formula  symmetry  system  method  result
monoclinic Sr4NbSb3O14  Cm  +2% biaxial strain parallel to (001)  DFT-PBEsol  longest center-to-vertex distance in the O coordination polyhedron 2.122 Å; strain perpendicular to the (001) plane -1.251 %
monoclinic C10H24P2O4  C2/m  uniaxially strained by -2% along [001]  rVV10  longest center-to-vertex distance in the O coordination polyhedron 1.269 Å; average transverse strain 1.046 %
Pb2Zr3O8  C2/m  +1.5% biaxial strain in the (010) plane  DFT-HSE06  longest center-to-vertex distance in the O coordination polyhedron 2.308 Å; strain perpendicular to the (010) plane -0.650 %
KSeO4  P-1  +0.75% uniaxial strain along [100]  DFT-HSE06  longest center-to-vertex distance in the O coordination polyhedron 1.615 Å; average transverse strain -0.241 %
Gd2S3-type Y2O3  Pnma  -  DFT-r2SCAN  longest center-to-vertex distance in the O coordination polyhedron 2.669 Å
orthorhombic Ni3O4  Cmmm  -1.5% biaxial strain parallel to (001)  DFT-r2SCAN  longest center-to-vertex distance in the O coordination polyhedron 2.040 Å; strain perpendicular to the (001) plane 1.305 %
Pb2Hf2ZrO8  C2/m  at 5 GPa  DFT-r2SCAN  longest center-to-vertex distance in the O coordination polyhedron 2.358 Å; relative change in volume ΔV/V0 -5.393 %
monoclinic C22H14N2O2S  C2/c  +1.6% biaxial strain parallel to (100)  r²SCAN+D3(BJ)  longest center-to-vertex distance in the O coordination polyhedron 1.434 Å; strain perpendicular to the (100) plane -0.755 %
monoclinic ScVTa2O8  P2  -1.5% biaxial strain parallel to (001)  DFT-r2SCAN  longest center-to-vertex distance in the O coordination polyhedron 2.119 Å; strain perpendicular to the (001) plane 1.343 %
monoclinic strontium aluminate  P21  -1.5% biaxial strain parallel to (100)  DFT-r2SCAN  longest center-to-vertex distance in the O coordination polyhedron 1.769 Å; strain perpendicular to the (100) plane 1.139 %
Nb2MoO8  Cmm2  +2% biaxial strain in the (001) plane  DFT-HSE06  longest center-to-vertex distance in the O coordination polyhedron 2.256 Å; strain perpendicular to the (001) plane -0.844 %
ramsdellite titanium dioxide  -  +1% biaxial strain parallel to (100)  DFT-HSE06  longest center-to-vertex distance in the O coordination polyhedron 2.054 Å; strain perpendicular to the (100) plane -0.777 %
monoclinic C14H8O2  P21/c  pressurized to 0.5 GPa  HSE06+D3  longest center-to-vertex distance in the O coordination polyhedron 1.224 Å; relative change in volume ΔV/V0 -3.871 %
triclinic Ta3NbO10  P1  uniaxially strained by +3% along [100]  DFT-r2SCAN  longest center-to-vertex distance in the O coordination polyhedron 2.200 Å; average transverse strain -0.764 %
MgZnSn2P4O16  C2/m  +1.5% biaxial strain in the (001) plane  DFT-r2SCAN  longest center-to-vertex distance in the O coordination polyhedron 1.571 Å; strain perpendicular to the (001) plane -0.596 %
Ca3Cu2O5  Immm  -0.5% biaxial strain in the (010) plane  DFT-r2SCAN  longest center-to-vertex distance in the O coordination polyhedron 1.933 Å; strain perpendicular to the (010) plane 0.300 %
orthorhombic CN6O  Pnma  pressurized to 2 GPa  r²SCAN+D3(BJ)  longest center-to-vertex distance in the O coordination polyhedron 1.216 Å; relative change in volume ΔV/V0 -9.904 %
scrutinyite (lead dioxide)  -  -  DFT-r2SCAN  longest center-to-vertex distance in the O coordination polyhedron 2.240 Å
orthorhombic MgZn5O6  C222  -1.6% biaxial strain parallel to (010)  DFT-r2SCAN  longest center-to-vertex distance in the O coordination polyhedron 1.974 Å; strain perpendicular to the (010) plane 2.441 %
monoclinic CuNCO  Cm  uniaxially strained by +2.4% along [010]  DFT-r2SCAN  longest center-to-vertex distance in the O coordination polyhedron 1.194 Å
orthorhombic calcium zirconate  -  -  DFT-r2SCAN  longest center-to-vertex distance in the O coordination polyhedron 2.449 Å
triclinic CdMgZn3O5  P1  -  DFT-HSE06  longest center-to-vertex distance in the O coordination polyhedron 2.196 Å
monoclinic zirconium titanate  P2/c  -3% biaxial strain parallel to (010)  DFT-r2SCAN  longest center-to-vertex distance in the O coordination polyhedron 1.924 Å; strain perpendicular to the (010) plane 3.570 %
Sb7O5F11  C2  at 7.5 GPa  DFT-PBEsol  longest center-to-vertex distance in the O coordination polyhedron 2.226 Å; relative change in volume ΔV/V0 -12.83 %
monoclinic C2N4O4Te3  C2/c  uniaxially strained by -2.4% along [010]  HSE06+D3  longest center-to-vertex distance in the O coordination polyhedron 1.243 Å; average transverse strain 0.243 %
orthorhombic lanthanum oxide  Pnma  +1% biaxial strain parallel to (100)  DFT-r2SCAN  longest center-to-vertex distance in the O coordination polyhedron 2.800 Å; strain perpendicular to the (100) plane -0.846 %
orthorhombic lithium oxide  Pnma  -  DFT-HSE06  longest center-to-vertex distance in the O coordination polyhedron 2.063 Å
orthorhombic Ta2MoO8  Cmm2  -  DFT-r2SCAN  longest center-to-vertex distance in the O coordination polyhedron 2.210 Å
C4Cl6Ge2O4Ru  P21/c  at 1 GPa  HSE06+D3  longest center-to-vertex distance in the O coordination polyhedron 1.132 Å; relative change in volume ΔV/V0 -9.213 %
X2-scandium oxyorthosilicate  -  +1.5% biaxial strain parallel to (001)  DFT-r2SCAN  longest center-to-vertex distance in the O coordination polyhedron 2.365 Å; strain perpendicular to the (001) plane -2.063 %
monoclinic CH7N7O4  Pc  -1% biaxial strain parallel to (001)  r²SCAN+D3(BJ)  longest center-to-vertex distance in the O coordination polyhedron 1.245 Å
triclinic C26H17F2NO4  P-1  -  rVV10  longest center-to-vertex distance in the O coordination polyhedron 1.463 Å